Computed values

GeO4Si (P2_1/c)
functional: PBEsol
hole mass (harmonic mean over directions): 1.262 m_e

GeSSeSn (Pm)
functional: rVV10
volume: 26 Å³/atom